Calculated properties

r²SCAN gives an O vacancy with added H near the interface of Al2O3 on In0.5Ga0.5As(110) (0.3 Å into the amorphous Al2O3 from interface 1, the upper (110) face of In0.5Ga0.5As against Al2O3) (remark: one site in one model; includes a wider rearrangement of the stack; the passivant doesn't stay bonded at the defect; its depth differs with its charge; not checked against measurements) an energy gained by binding H, relative to interstitial H 6.0 Å into a-Al2O3, for E_F at the In0.5Ga0.5As valence-band edge of 0.41 eV, a H binding energy (positive if bound) relative to interstitial H 6.0 Å into amorphous Al2O3, Fermi level at mid-gap of In0.5Ga0.5As of 0.21 eV and a H binding energy (positive if bound) relative to interstitial H 6.0 Å into amorphous Al2O3, Fermi level at the CBM of In0.5Ga0.5As of 0.02 eV.